Computed values

We ran r²SCAN on BiAlCa2O6 in P2_1/c, no. 14 and found that its calculated HOMO-LUMO gap is 2.312 eV.